Computed values

r2SCAN+rVV10 run on TiTaRuCo (Pmmm) finished: density of states N(E) averaged over approximately EF ± 0.4 eV = 0.485 states/eV per atom, spin polarisation in the vicinity of the Fermi level = 46.70 %, max. atomic spin moment ms = 1.618 Bohr magnetons